Simulation summary

the dissociation of adsorbed HCOOH into adsorbed COOH and H on Cl-precovered Mo(321) (7.2 Cl atoms per nm²) (surface cell area 1.11 nm²) was studied in optB88-vdW//rev-vdW-DF2 (remark: the same calculation in rev-vdW-DF2 missed its lab check on clean surfaces' barriers; the barrier may be too high, as the path starts above the reactants' lowest state; any barrier to entering the layer is left out), where its E<sub>TS</sub> relative to the gas-phase reactant equals -0.39 eV.

Within RPBE//rev-vdW-DF2, H<sub>2</sub>O<sub>2</sub>(ads) → OOH(ads) + H(ads) on MeCp-covered Rh(111) (1.9 MeCp/nm²) (surface cell area 1.57 nm²) (remark: any barrier to entering the layer is left out) is found to have an E<sub>TS</sub> relative to the gas-phase reactant of 0.56 eV.

Within r2SCAN+rVV10//rev-vdW-DF2, the reaction Si3H8* → SiH3SiH2SiH2* + H* on Si-terminated PtSi(011) (axes b < a < c) precovered with 3.8 CH3 per nm² (surface cell area 1.58 nm²) (remark: the same calculation in rev-vdW-DF2 missed its lab check on clean surfaces' barriers; any barrier to entering the layer is left out) is found to have an E<sub>TS</sub> relative to the gas-phase reactant of -0.25 eV.

Within optB88-vdW//rev-vdW-DF2, the reaction Ir(EtCp)(chd)* → Ir(cyclo[C(CHCH3)CHCHCHCH])(chd)* + H* on Ir(111) precovered with 5.6 NH per nm² (1.61 nm² cell, chd: 1,3-cyclohexadiene) (remark: the same calculation in rev-vdW-DF2 missed its lab check on clean surfaces' barriers; the barrier may be too high, as the path starts above the reactants' lowest state; counts from the reactant's rearranged layer; the top may be too high, as its layer is in a higher form than the reactant's; the search may have missed a lower arrangement of the layer) is found to have an E<sub>TS</sub> relative to the gas-phase reactant of 0.53 eV.

Co(CO)<sub>4</sub>* → Co(CO)<sub>3</sub>* + CO* on the (100) face of CoSi, Co/Si-terminated, with 3.4 CO nm⁻² preadsorbed (surface cell area 1.17 nm²) was studied in r2SCAN+rVV10//rev-vdW-DF2 (remark: the same calculation in rev-vdW-DF2 missed its lab check on clean surfaces' barriers; only an estimate, as no saddle converged; the slab's lower magnetic state isn't used), where its E<sub>TS</sub> relative to the gas-phase reactant equals -2.75 eV.

Within optB88-vdW//rev-vdW-DF2, the reaction CH3OH* → CH2OH* + H* on Ru(0001) precovered with 9.8 CO per nm² (1.02 nm² cell) (remark: the same calculation in rev-vdW-DF2 missed its lab check on clean surfaces' barriers; any barrier to entering the layer is left out) is found to have an E<sub>TS</sub> relative to the gas-phase reactant of 0.18 eV.

Within rev-vdW-DF2, the reaction AlI3* → AlI2* + I* on Al-terminated θ-CuAl2(001) precovered with 2.2 dmap per nm² (1.83 nm² cell, dmap: 1-dimethylamino-2-propoxide) (remark: this method missed its lab check on clean surfaces' barriers; the surface itself rearranges; any barrier to entering the layer is left out) is found to have an E<sub>TS</sub> relative to the gas-phase reactant of -1.92 eV.

Al–CH<sub>3</sub>CH(CH<sub>2</sub>)CH<sub>3</sub> bond scission in adsorbed Al(CH<sub>3</sub>CH(CH<sub>2</sub>)CH<sub>3</sub>)2(EtCp) giving Al(CH<sub>3</sub>CH(CH<sub>2</sub>)CH<sub>3</sub>)(EtCp)* + CH<sub>3</sub>CH(CH<sub>2</sub>)CH<sub>3</sub>* on Ni<sub>2</sub>Al<sub>3</sub>(10-11) with Al termination was studied in optB88-vdW//rev-vdW-DF2 (remark: the same calculation in rev-vdW-DF2 missed its lab check; the barrier may be too low, as DFT didn't follow the whole path), where its E<sub>TS</sub> relative to the gas-phase reactant equals -1.62 eV.